Computed values

Mo [Im-3m], ordered alloy with P substituting for 1 of 16 Mo atoms, neutral Mo15P supercell, space group Pm-3m, uniaxial tension along [100], transverse stresses relaxed by DFT (r2SCAN) → strain energy at 1% tensile strain 1.5 meV/atom, strain energy at 2.5% tensile strain 9.2 meV/atom, strain energy at 5% tensile strain 34.8 meV/atom, strain energy at 7.5% tensile strain 73.2 meV/atom, strain energy at 10% tensile strain 121.4 meV/atom, strain energy at 12.5% tensile strain 175.8 meV/atom